Calculations on Y3Ga3Al2O12 [Ia-3d] with r²SCAN yield a density of 5.34 g/cm^3, a formation energy with respect to competing phases of -7 meV per atom and a crystal binding energy relative to isolated atoms of 6.24 eV/atom.
With r²SCAN, we obtain for TiInS2 [P63/mmc, No. 194] a density of 4.41 g/cm^3, a formation energy with respect to competing phases of 19 meV per atom, a crystal binding energy relative to isolated atoms of 4.43 eV/atom and a total density of states (TDOS) at E_F of 0.51 per eV per atom.
Calculations on the (100) surface of half-Heusler HfIrSb [F-43m] with r²SCAN yield a surface formation energy of 2.0 J/m2.
With r²SCAN, we obtain for Ba2PtTiO6 [Fm-3m] a volume of 13 Å³/atom.
Calculations on TaSiTe [P4/nmm, No. 129] with r2SCAN+D4 yield a density of 8.80 g/cm^3, a formation energy with respect to competing phases of 57 meV per atom and a total density of states (TDOS) at E_F of 0.38 per eV per atom.
With r²SCAN, we obtain for AlBe9Co2 [P-4m2, No. 115] a magnetization M of 0.0 μB/atom.
Calculations on Tm3As2S3 [I4/mmm, No. 139] with r²SCAN yield a density of 7.50 g/cm^3, a formation energy with respect to competing phases of 48 meV per atom and a total density of states (TDOS) at E_F of 0.15 per eV per atom.
With Boltzmann equation in r2SCAN, we obtain for Ru2Ba3O10 [P3, No. 143] (temperature: 300) a mean phonon Γ/ω (r2SCAN, 300 K) of 5.6 % and a relative coherence contribution to the lattice thermal conductivity at 300 K (r2SCAN) of 54 %.